Calculated properties

At the PBE+U level, Sr2LaNi3O7 (Pmm2) shows an enthalpy of formation of -2.2 eV atom⁻¹.
According to SevenNet-l3i5 (machine-learned potential), Ni3TlTe3 (P63/m) has an enthalpy of formation of -0.2 eV atom⁻¹.
According to r²SCAN, Mn2Fe3 (C2/m) (remark: doubtful: it includes the strain energy of another functional's geometry) has an enthalpy of formation of 0.3 eV atom⁻¹.
According to PBE+D3(BJ), W3MoSe2Te6 (Pm) has an enthalpy of formation of -0.2 eV atom⁻¹.